Simulation summary

Formula	Space group	Method	Result
CaNb<sub>2</sub>Rh<sub>3</sub>	P4/mmm	DFT-r2SCAN	V/N 17.6 Å^3/atom
C<sub>9</sub>H<sub>13</sub>NO<sub>6</sub>	P2<sub>1</sub>	r2SCAN+rVV10	mean net atomic charge of C from Bader analysis 0.75 e; mean net atomic charge of H from Bader analysis 0.11 e; mean net atomic charge of O from Bader analysis -1.18 e; mean net atomic charge of N from Bader analysis -1.14 e